DFT results

TiScN₂ (space group R3̄m, No. 166) by r2SCAN, from the optical spectrum → plasma energy of the free electrons 4.14 eV
NbTaS₄ (space group P2/m, No. 10) by r2SCAN, from the optical spectrum → plasma energy of the free electrons 4.45 eV
PtCa₃Sr (space group Pm3̄m, No. 221) by r2SCAN, from the optical spectrum → plasma energy of the free electrons 3.24 eV
Sn₅Li₂ (space group P4/mbm, No. 127) by r2SCAN, from the optical spectrum → plasma energy of the free electrons 7.58 eV
Pt₃NaB₂ (space group P6/mmm, No. 191) by r2SCAN, from the optical spectrum → plasma energy of the free electrons 5.60 eV
CrVB₂ (space group Amm2, No. 38) by r2SCAN, from the optical spectrum → plasma energy of the free electrons 4.99 eV
Al₂Cu₂Ba (space group I4/mmm, No. 139), wavelength: 555, thickness: 10 by PBEsol, from the optical spectrum → plasma energy of the free electrons 5.09 eV
BiPd (space group P6₃/mmc, No. 194) by r2SCAN, from the optical spectrum → plasma energy of the free electrons 7.04 eV
Al₅Pt₃Si (space group P3m1, No. 156) by r2SCAN, from the optical spectrum → plasma energy of the free electrons 6.51 eV
Li3Au2Ga3 (space group P-4m2), wavelength: 633, thickness: 10 by PBEsol, from the optical spectrum → plasma energy of the free electrons 6.33 eV
CaPtN (space group P4/mmm), wavelength: 633, thickness: 10 by PBEsol, from the optical spectrum → plasma energy of the free electrons 5.67 eV
Th2NiAs2Po4 (space group Amm2) by r2SCAN+rVV10, from the optical spectrum → plasma energy of the free electrons 6.01 eV
SnInAu₂Li₄ (space group R3m, No. 160) by r2SCAN, from the optical spectrum → plasma energy of the free electrons 6.62 eV
Ni₂BaP₄ (space group I4/mmm, No. 139), wavelength: 633, thickness: 10 by PBEsol, from the optical spectrum → plasma energy of the free electrons 3.71 eV
ZnAuSr (space group Pnma, No. 62) by r2SCAN+rVV10, from the optical spectrum → plasma energy of the free electrons 4.55 eV
BaCu (space group P63/mmc) by r2SCAN, from the optical spectrum → plasma energy of the free electrons 2.83 eV
Ga₃Ca₅ (space group I4/mcm, No. 140) by r2SCAN, from the optical spectrum → plasma energy of the free electrons 2.42 eV
Ga₂Mg (space group I4₁/amd, No. 141) by r2SCAN, from the optical spectrum → plasma energy of the free electrons 7.85 eV
Rh₅ScYP₂ (space group P4/mmm, No. 123) by r2SCAN, from the optical spectrum → plasma energy of the free electrons 3.38 eV
YBC (space group Cmcm, No. 63) by r2SCAN, from the optical spectrum → plasma energy of the free electrons 3.72 eV
SnCu₅Sb₃ (space group Imm2, No. 44) by r2SCAN+rVV10, from the optical spectrum → plasma energy of the free electrons 5.87 eV
TcNaO₃ (space group Pm3̄m, No. 221), wavelength: 633, thickness: 20 by PBEsol, from the optical spectrum → plasma energy of the free electrons 5.74 eV
hexagonal ReB2 (space group P63/mmc) by r2SCAN, from the optical spectrum → plasma energy of the free electrons 6.19 eV
Hf₂NCl₂ (space group P3̄m1, No. 164) by r2SCAN+rVV10, from the optical spectrum → plasma energy of the free electrons 4.57 eV